At the r2SCAN+D3(BJ) level, a neutral Mg vacancy (site 2 of 2) in Mg4GeSiO8 [P3m1] (28-atom cell) shows a net spin moment of the cell of 2 μB and a largest spin moment on one atom of 0.326 μB.

At the DFT (r2SCAN) level, the Cuᵢ× defect in diamond cubic Si [Fd3̄m, no. 227] (32-atom cell) (remark: doubtful) shows a net spin moment of the cell of 0.400 μB and a largest spin moment on one atom of 0.036 μB.

At the DFT-LDA level, the Se_{N} defect (site 8 of 8) in ordered Ge₀.₅Si₂.₅N₄ [Pm, no. 6] (1 in 16) (remark: doubtful: the moment doesn't fit the electron count, so bands are partly filled on this k-mesh) shows a net spin moment of the cell of 0.834 μB and a largest spin moment on one atom of 0.187 μB.

According to AM05, the P_{C} defect (site 5 of 5) in Hf₂Si₃C₅ [P3m1, no. 156] (1 in 15) (remark: doubtful: the moment doesn't fit the electron count, so bands are partly filled on this k-mesh) has a net spin moment of the cell of 0.746 μB and a largest spin moment on one atom of 0.069 μB.

At the AM05 level, the As_{O} defect (site 4 of 6) in La₃YO₆ [P3m1, no. 156] (1 in 18) shows a net spin moment of the cell of 1.001 μB and a largest spin moment on one atom of 0.295 μB.

According to DFT-LDA, Mo substituting for As in NbAsO5 [P4/nmm] (1 in 4) (remark: doubtful: the moment doesn't fit the electron count, so bands are partly filled on this k-mesh) has a net spin moment of the cell of 0.708 μB and a largest spin moment on one atom of 0.161 μB.

According to DFT (PBE), Br substituting for Se (site 2 of 7) in W4SSe7 [P3m1] (1 in 21) (remark: doubtful) has a net spin moment of the cell of 0.000 μB and a largest spin moment on one atom of 0.000 μB.

At the PBE+D3(BJ) level, the S_{F} defect in wurtzite LiF [P6₃mc, no. 186] (1 in 18) shows a net spin moment of the cell of 1 μB and a largest spin moment on one atom of 0.438 μB.

According to RPBE, the Br_{S} defect in K₂MnS₂ [Ibam, no. 72] (25% Br) has a net spin moment of the cell of 9 μB and a largest spin moment on one atom of 3.668 μB.

At the DFT (r2SCAN) level, Sn substituting for As (next to 4 Ga) in Ga2AlPAs2 [P3m1] (1 in 8) (remark: doubtful: the moment doesn't fit the electron count, so bands are partly filled on this k-mesh) shows a net spin moment of the cell of 0.556 μB and a largest spin moment on one atom of 0.068 μB.

At the DFT (PBE) level, the V_{Ga}× defect in zinc-blende GaSb (32-atom cell) (remark: doubtful: the moment doesn't fit the electron count, so bands are partly filled on this k-mesh) shows a net spin moment of the cell of 0.892 μB and a largest spin moment on one atom of 0.046 μB.

At the DFT (PBEsol) level, the Cl_{O} defect (6-fold site) in Sr₂HfRuO₆ [I4/m, no. 87] (16.7% Cl) shows a net spin moment of the cell of 0.847 μB and a largest spin moment on one atom of 0.612 μB.

At the PBE+U level, the V_{Ba}× defect in Ba₂CaMoO₆ [I4/m, no. 87] (40-atom cell) shows a net spin moment of the cell of 2 μB and a largest spin moment on one atom of 0.131 μB.

At the DFT (PBE) level, the N_{O} defect in argutite (GeO₂) (under -2% of biaxial strain in the (001) plane, 1 in 16) shows a net spin moment of the cell of 1 μB and a largest spin moment on one atom of 0.560 μB.

At the HSEsol level, the V_{Ge}× defect (site 6 of 9) in ordered Ge₀.₇₅Si₀.₂₅ [Cm, no. 8] (36-atom cell) (remark: doubtful) shows a net spin moment of the cell of 0.000 μB.

According to DFT (PBE), the V_{Sb}× defect (site 6 of 6) in GaAl₅Sb₆ [Cm, no. 8] (36-atom cell) (remark: doubtful) has a net spin moment of the cell of 0.137 μB and a largest spin moment on one atom of 0.035 μB.

At the DFT (PBE) level, the Co_{Os} defect in B20 OsSi (25% Co) shows a net spin moment of the cell of 1 μB and a largest spin moment on one atom of 0.649 μB.

At the DFT (PBE) level, Sn substituting for P in CsH2PO4 [P21] (25% Sn) shows a net spin moment of the cell of 1 μB and a largest spin moment on one atom of 0.167 μB.

According to r2SCAN+rVV10, the Se_{I} defect (site 3 of 6) in 6H-PbI₂ (1 in 24) has a net spin moment of the cell of 1 μB and a largest spin moment on one atom of 0.303 μB.

At the DFT-LDA level, the P_{Te} defect (site 2 of 3) in ordered GaTe₀.₇₅Se₀.₂₅ [P3m1, no. 156] (1 in 12) (remark: doubtful) shows a net spin moment of the cell of 0.000 μB and a largest spin moment on one atom of 0.000 μB.

At the DFT (PBE) level, Bi substituting for Zr in HfZrO4 [P-4m2] (1 in 4) shows a net spin moment of the cell of 1 μB and a largest spin moment on one atom of 0.128 μB.

According to DFT (r2SCAN), the V_{In}× defect in MgInAlO₄ [Imma, no. 74] (28-atom cell) has a net spin moment of the cell of 3 μB and a largest spin moment on one atom of 0.445 μB.

According to DFT (PBEsol), a neutral F vacancy in CdPtF6 [R-3] (32-atom cell) has a net spin moment of the cell of 1 μB and a largest spin moment on one atom of 0.422 μB.

According to DFT (r2SCAN), the V_{Si}× defect in willemite-II Si₃N₄ [I4̄3d, no. 220] (28-atom cell) has a net spin moment of the cell of 4 μB and a largest spin moment on one atom of 0.268 μB.

According to DFT (PBEsol), the Cu_{Ta}× defect in sulvanite-type Cu₃TaSe₄ [P4̄3m, no. 215] (32-atom cell) has a net spin moment of the cell of 2 μB and a largest spin moment on one atom of 0.290 μB.

At the DFT (r2SCAN) level, the V_{Ru}× defect in ZrRuO₄ [Cmmm, no. 65] (24-atom cell) (remark: doubtful: the moment doesn't fit the electron count, so bands are partly filled on this k-mesh) shows a net spin moment of the cell of 1.205 μB and a largest spin moment on one atom of 1.409 μB.

At the DFT-LDA level, the V_{S}× defect (site 4 of 4) in ordered Hf₀.₅Zr₀.₅S₂ [P3̄m1, no. 164] (36-atom cell) (remark: doubtful) shows a net spin moment of the cell of 0.125 μB and a largest spin moment on one atom of 0.019 μB.

At the DFT (r2SCAN) level, a neutral Li interstitial in alpha-cristobalite-like CO2 [P41212] (24-atom cell) shows a net spin moment of the cell of 0.999 μB and a largest spin moment on one atom of 0.293 μB.

According to DFT (r2SCAN), the I_{S} defect (site 3 of 3) in Al₂S₃ [Cc, no. 9] (1 in 18) has a net spin moment of the cell of 1 μB and a largest spin moment on one atom of 0.190 μB.

At the hybrid DFT (HSE06) level, the V_{In}× defect in ordered Ga₀.₅In₀.₅As₀.₅Sb₀.₅ [R3m, no. 160] (28-atom cell) shows a net spin moment of the cell of 3 μB and a largest spin moment on one atom of 0.293 μB.

According to DFT (PBEsol), the K_{Ba} defect in Ba₂ZnTeO₆ [I4/mmm, no. 139] (1 in 6) (remark: doubtful) has a net spin moment of the cell of 0.362 μB and a largest spin moment on one atom of 0.027 μB.

At the DFT (r2SCAN) level, the Bi_{Si} defect (site 1 of 2) in ordered Hf₀.₅Zr₀.₅SiO₄ [I4̄m2, no. 119] (1 in 6) shows a net spin moment of the cell of 1 μB and a largest spin moment on one atom of 0.282 μB.